BaSrIrNiO6 (space group F-43m) by TPSS (remark: doubtful: it includes the strain energy of another functional's geometry) -> alloy formation enthalpy from the Fm-3m parent compounds Ba2IrNiO6 and Sr2IrNiO6 4.370 meV atom⁻¹